Calculations on tricarbonyl(trimethylenemethane)ruthenium adsorbed on a full inhibitor layer of butylamine (bound by BuNH2 → C4H10N* + ½ H2; 2.5 per nm²) on Ru(0001) (clean surface) (supercell area of 1.57 nm²) with rev-vdW-DF2//r2SCAN+rVV10 (remark: not checked against measurements; it binds more strongly between the inhibitors) yield a ΔE_ads for the molecularly adsorbed state (negative = stable) of -0.53 eV.
Calculations on bis(ethylcyclopentadienyl)ruthenium adsorbed on a full inhibitor layer of methanesulfonic acid (bound by MeSO3H → CH3SO3* + ½ H2; 5.6 per nm²), less one molecule per cell, on clean TiN(100) surface (supercell area of 1.78 nm²) with transition-state theory on optB88-vdW//r2SCAN+rVV10 (remark: not checked against measurements; with estimated vibrations) yield an Arrhenius E_des for intact molecular desorption at 250 °C of 0.95 eV, a log10 of the rate constant for non-dissociative desorption in s⁻¹ at 150 °C of 6.9, a log10 of the rate constant for non-dissociative desorption in s⁻¹ at 250 °C of 9.1 and a log10 of the rate constant for non-dissociative desorption in s⁻¹ at 350 °C of 10.6.